## Mo-site Bi in amorphous Mo2C, sample mean, one value per site
PBEsol on r2SCAN geometries results
remark: not checked against measurements; a learned potential made the glass; some hops end in hardly any well; only 2 sites gave a value; sites were chosen for an easy hop of the host's atom
barrier to jump into a neighbouring Mo vacancy: 0.60 eV